[PBE0-D3(BJ) on r²SCAN+rVV10 geometries] densified a-SiO2, one Ar atom, most favorable site in one cell, center to nearest glass atom 2.43 Å before insertion, shortest contact after insertion 2.75 Å for Ar–O (remark: not checked against measurements; the glass is a bond-switching model): insertion energy (from the gas phase, negative when bound) = 0.36 eV
[r²SCAN+rVV10 with PBEsol's Born charges and ε∞] rutile TiO2 with 1 Mg for Ti and 1 O vacancy in 8 formula units, lowest arrangement found, (001) film at 0% biaxial strain, space group Cm, the ideal rutile cell's axes a ≤ b, single domain at 0 K and fixed strain (remark: this method missed its lab check; undoped rutile TiO2 comes out much too soft): mean zero-frequency dielectric permittivity ε(0) = 78.7, out-of-plane static dielectric constant = 98.3, static dielectric constant ε_0 in the a direction = 68.9, static dielectric constant along b = 68.9, c-axis static κ = 98.3
[HSE06 hybrid DFT] rutile GeO2 in P42/mnm, vacancy of O, charge +1, spin 1/2, about C2v symmetry, nucleus: Ge with 6 O at 1.87 to 1.91 Å, 3.42 Å from the atom with the most spin, mean of 4 alike (remark: this charge is never the stable one): C_Q(⁷³Ge) = 16.8 MHz, EFG asymmetry (V_xx − V_yy)/V_zz = 0.45, Voronoi spin population of the atom = 0.004 electrons, N_s↑ − N_s↓ in the atom's PAW sphere = 0.003 electrons, net p-electron spin within the atom's projector augmented-wave sphere = 0.002 electrons
[optB88-vdW//rev-vdW-DF2] CHCHCHCHCC + O → CCHCHCHCC + OH reaction with all species adsorbed on Cu(111) (remark: the same calculation in rev-vdW-DF2 missed its lab check): barrier height from the separately adsorbed reactants = 0.89 eV